First-principles data

We ran DFT-r2SCAN on Ba<sub>3</sub>Hf<sub>2</sub>O<sub>7</sub> [I4/mmm] (biaxial ε<sub>∥</sub> = +1.5%, (100) plane) and found that its energy relative to the unstrained cell is 6.157 meV/atom and its mean in-plane stress, positive in tension is 4.000 GPa. We ran DFT-r2SCAN on Cu3Sn [P63/mmc] (+1.5% biaxial strain in the (11-20) plane) and found that its energy relative to the unstrained cell is 2.586 meV/atom and its mean in-plane stress, positive in tension is 2.045 GPa. When GaAl<sub>2</sub>PAs<sub>2</sub> [I-4m2] (biaxial ε<sub>∥</sub> = +3.6%, (001) plane) is calculated with DFT-PBEsol, the energy relative to the unstrained cell is 18.81 meV/atom and the mean in-plane stress, positive in tension is 3.722 GPa. When ordered HgSe<sub>0.75</sub>Te<sub>0.25</sub> [R3m] (biaxial ε<sub>∥</sub> = +2.4%, (11-20) plane) is calculated with PET-MAD-S 1.6 (machine-learned potential), the energy relative to the unstrained cell is 7.436 meV/atom and the mean in-plane stress, positive in tension is 1.566 GPa. When ordered Ge<sub>0.125</sub>Si<sub>0.875</sub> [P3m1] (biaxial ε<sub>∥</sub> = -1.5%, (10-10) plane) is calculated with DFT-PBEsol, the energy relative to the unstrained cell is 6.038 meV/atom and the mean in-plane stress, positive in tension is -3.114 GPa. We ran DFT-r2SCAN on Ga<sub>2</sub>Al<sub>5</sub>As<sub>2</sub>Sb<sub>5</sub> [R3m] (-1.2% [0001] uniaxial strain) and found that its energy relative to the unstrained cell is 1.365 meV/atom and its uniaxial stress, positive in tension is -1.331 GPa. We ran PET-MAD-S 1.6 (machine-learned potential) on V<sub>2</sub>AlC MAX phase [P6<sub>3</sub>/mmc] (+4.5% [1-100] uniaxial strain) and found that its energy relative to the unstrained cell is 19.18 meV/atom and its uniaxial stress, positive in tension is 11.10 GPa. We ran DFT (LDA) on Mg3BN3 [P4/mmm] (-1% biaxial strain in the (001) plane) and found that its energy relative to the unstrained cell is 2.367 meV/atom and its mean in-plane stress, positive in tension is -3.227 GPa. When Ca<sub>2</sub>PbBr<sub>6</sub> [C2/m] (biaxial ε<sub>∥</sub> = -1.2%, (001) plane) is calculated with r2SCAN+D3(BJ), the energy relative to the unstrained cell is 0.924 meV/atom and the mean in-plane stress, positive in tension is -0.370 GPa. When Nb2AsP [Pc] (+1.8% shear strain between [100] and [010]) is calculated with r2SCAN+D3(BJ), the energy relative to the unstrained cell is 1.505 meV/atom and the shear stress is 1.637 GPa. When LaHfNbO6 [P-31c] (+1% biaxial strain in the (0001) plane, other dimensions held) is calculated with r2SCAN+D3(BJ)-ATM, the energy relative to the unstrained cell is 3.690 meV/atom and the mean in-plane stress, positive in tension is 4.073 GPa. We ran rVV10 on Na2PtI6 [R-3] (+1.5% uniaxial strain along [11-20]) and found that its energy relative to the unstrained cell is 0.454 meV/atom and its uniaxial stress, positive in tension is 0.279 GPa. When anatase TiO<sub>2</sub> [I4<sub>1</sub>/amd] (biaxial ε<sub>∥</sub> = -1.6%, (001) plane) is calculated with PET-OMat-S (machine-learned potential), the energy relative to the unstrained cell is 5.134 meV/atom and the mean in-plane stress, positive in tension is -4.234 GPa. When monoclinic ZnWO<sub>4</sub> (+2.4% [001] uniaxial strain) is calculated with DFT-PBEsol, the energy relative to the unstrained cell is 3.837 meV/atom and the uniaxial stress, positive in tension is 4.733 GPa. When NaRa<sub>2</sub>O<sub>6</sub>Br [Fm-3m] (biaxial ε<sub>∥</sub> = -1.5%, (001) plane) is calculated with LAK, the energy relative to the unstrained cell is 3.382 meV/atom and the mean in-plane stress, positive in tension is -2.176 GPa. We ran GAM on ordered Si<sub>0.3</sub>Ge<sub>0.7</sub> [R3m] (biaxial ε<sub>∥</sub> = +2%, (0001) plane) and found that its energy relative to the unstrained cell is 8.277 meV/atom and its mean in-plane stress, positive in tension is 3.058 GPa.